DFT results

A surface Ru atom (bonded to 9 Ru, and to 2 C of the adsorbate; 0.1 Å above the adsorbate-free surface's top heavy atom) beside intact adsorbed CoCp2 on bare Ru(0001) (coverage 0.99 per nm²) was studied in RPBE ΔSCF on r²SCAN+rVV10 geometries (remark: its lab check passed, but had no case like this; may be in another magnetic state), where its Ru 3d5/2 BE (vs. E$_{F}$, one-point calibration to experiment) equals 279.52 eV and its Ru 3d5/2 chemical shift referenced to the substrate's own Ru 3d5/2 line equals -0.47 eV.